Simulation summary

We ran DFT (PBEsol) on Cu3DyGa2 (space group P6/mmm, No. 191) and found that its cell volume per atom is 15.5 Å³ per atom.